α-Al2O3 (R-3c), Zn on Al's site next to interstitial H, net spin 1 μB at charge +1 and 0 μB at charge 0 by r2SCAN meta-GGA (remark: this method missed its lab check) → transition level above valence band (+1/0) 0.19 eV, transition level below conduction band (+1/0) 6.96 eV
monoclinic HfO2 (P21/c), Si on Hf's site next to W on Hf's site, net spin 1 μB at charge +1 and 2 μB at charge 0, in a metastable form at charge 0 by HISS (remark: this method missed its lab check) → transition level above valence band (+1/0) 4.44 eV, transition level below conduction band (+1/0) 2.14 eV